DFT results

Within DFT-PBE, a SnSi2O6(001) slab (C2/c, No. 15) (film 10.2 angstroms in thickness) is found to have a surface energy γ of 1.54 J/m².
Within DFT-r2SCAN, Na4MgTe2BrCl (I4mm) (remark: doubtful: it includes the strain energy of another functional's geometry) is found to have a formation energy per atom of -1.35 eV per atom.
A substitutional Au impurity at the Ru site (site 5 of 6) in Ru2PtAg (P3m1, No. 156) (doped with 16.7% gold) was studied in rSCAN, where its average DOS within approximately ±0.4 eV of the Fermi level equals 0.677 states/eV per atom.
Within RPBE, an ordered Ge0.25Si0.75(010) slab (P21/m, No. 11) (5.8 Å layer with hydrogen surface passivation) (remark: doubtful: it includes the strain energy of another functional's geometry) is found to have an excess energy per unit surface area vs. the bulk and free H2 molecules of 0.179 J/m².
FeSi-type manganese silicide was studied in DFT (LDA), where its net magnetic moment μ equals 0.50 μB per atom. As measured, it has a saturation moment per atom of 0.2 μB (magnetization measurement).
The neutral Sb vacancy in Al3SbP2 (Cc, No. 9) (36-atom host supercell, chemical potentials taken from the elemental phases) was studied in PET-OMat-S (machine-learned potential), where its energy of formation equals 2.96 eV.
an alpha-magnesium dihydride(001) slab (film 12.0 angstroms in thickness) was studied in DFT-r2SCAN (remark: doubtful: it includes the strain energy of another functional's geometry), where its surface energy γ equals 0.81 J/m².
The neutral Rb vacancy in RbKRhF6 (F-43m, No. 216) (36 atoms/cell) was studied in DFT-PBEsol, where its mean radial displacement of the defect's first coordination shell (positive outward) equals 0.064 angstrom and its displacement d_max of the most displaced host atom equals 0.070 angstrom.